We ran WC on the monoclinic Pd2NiAu3Sn6(110) surface (C2/m) (8.1 Å thick film) (remark: doubtful: it includes the strain energy of another functional's geometry) and found that its surface energy per unit area is 1.11 J/m².
When the tetragonal MoCoGa(100) surface (I4mm) (11.0 Å thick film) is calculated with HSE06 (remark: doubtful: it includes the strain energy of another functional's geometry), the surface energy per unit area is 2.14 J/m².
When the monoclinic GdO2(010) surface (C2/m) (7.8 Å thick film) is calculated with SevenNet-l3i5 (machine-learned potential), the surface energy per unit area is 1.06 J/m².
We ran r2SCAN on the rhombohedral SrCaNiZn(11-20) surface (R3m) (8.3 Å thick film) and found that its surface energy per unit area is 0.72 J/m².
We ran HSE06 on the orthorhombic NbPtPd4(100) surface (Cmmm) (7.8 Å thick film) (remark: doubtful: it includes the strain energy of another functional's geometry) and found that its surface energy per unit area is 1.91 J/m².
When the tetragonal MoPt3Cu2(101) surface (P4/mmm) (5.3 Å thick film) is calculated with SevenNet-0 (machine-learned potential), the surface energy per unit area is 1.77 J/m².
When the orthorhombic Sr8MgIn2(001) surface (Immm) (16.1 Å thick film) is calculated with r2SCAN, the surface energy per unit area is 0.45 J/m².
We ran r2SCAN on the (110) surface of Ti3NbRu4 (P4/mmm) (4.3 Å film) and found that its surface energy per unit area is 2.45 J/m².
When the (101) surface of RhPdBi4 (P4/mmm) (3.9 Å film) is calculated with r2SCAN, the surface energy per unit area is 0.46 J/m².
We ran WC on the (11-20) surface of Hf2C (R-3m) (4.9 Å film) (remark: doubtful: it includes the strain energy of another functional's geometry) and found that its surface energy per unit area is 3.02 J/m².
We ran HSE06 on the monoclinic Mg2GaAl2(001) surface (P2/m) (13.8 Å thick film) (remark: doubtful: it includes the strain energy of another functional's geometry) and found that its surface energy per unit area is 0.94 J/m².
We ran PET-OMAD-S (machine-learned potential) on the hexagonal ScAu5(10-10) surface (P-62m) (8.6 Å thick film) and found that its surface energy per unit area is 1.19 J/m².
When the orthorhombic Ru2Co2NiAl5(010) surface (Amm2) (4.1 Å thick film) is calculated with MACE-MPA-0 (machine-learned potential), the surface energy per unit area is 2.15 J/m².
We ran r2SCAN on the cubic TaRhCuGa(110) surface (F-43m) (4.3 Å thick film) and found that its surface energy per unit area is 1.89 J/m².
We ran SOGGA on the (100) surface of Mn2AlSi (I4/mmm) (5.6 Å film) (remark: doubtful: it includes the strain energy of another functional's geometry) and found that its surface energy per unit area is 2.22 J/m².
When the orthorhombic SrAuP(100) surface (Cmc21) (12.0 Å thick film) is calculated with LDA (remark: doubtful: it includes the strain energy of another functional's geometry), the surface energy per unit area is 0.62 J/m².
When the tetragonal InGa2Al2P5(100) surface (I-4m2) (7.8 Å thick film) is calculated with PET-OMAD-S (machine-learned potential), the surface energy per unit area is 0.88 J/m².
We ran HSE06 on the monoclinic WIr3Co2(110) surface (C2/m) (10.1 Å thick film) (remark: doubtful: it includes the strain energy of another functional's geometry) and found that its surface energy per unit area is 2.78 J/m².
We ran SevenNet-l3i5 (machine-learned potential) on the orthorhombic V11Fe(001) surface (Immm) (18.6 Å thick film) and found that its surface energy per unit area is 2.42 J/m².
When the (11-20) surface of CoCuAl5 (R3m) (5.6 Å film) is calculated with MACE-MPA-0 (machine-learned potential), the surface energy per unit area is 1.18 J/m².
We ran EAM (force field) on the orthorhombic Pt3Ag7(110) surface (Pmm2) (9.2 Å thick film) and found that its surface energy per unit area is 1.26 J/m².
We ran r2SCAN on the monoclinic PbCdSn2Te4(010) surface (C2/m) (11.1 Å thick film) and found that its surface energy per unit area is 0.27 J/m².
We ran PET-OMAD-S (machine-learned potential) on the (110) surface of Zr5In3 (Fmmm) (5.1 Å film) (remark: doubtful) and found that its surface energy per unit area is 1.41 J/m².
When the (010) surface of RbI3 (Pnma) (13.1 Å film) is calculated with PET-OMat-S (machine-learned potential), the surface energy per unit area is 0.03 J/m².